Compound	System	Method	Remark	Quadrupole coupling C_Q of ¹⁷O [MHz]
amorphous InGaZnO4 (cooled at 3 K/ps)	O atom (bonded to 1 Ga and 3 Zn; 2.89 Å from the defect) at an O vacancy holding one H (charge -1; as H on metal; the missing O was bonded to 1 Ga and 2 Zn; nearest metals Ga at 1.8 Å, Zn at 2.0 Å, Zn at 2.7 Å, Ga at 3.0 Å and Ga at 3.3 Å)	LAK on r2SCAN geometries	such values missed their lab check; a learned potential made the glass; metals trap two of the electrons, and in HSE06 such forms are almost never as stable as charge +1; includes a lasting rearrangement of the glass	2.31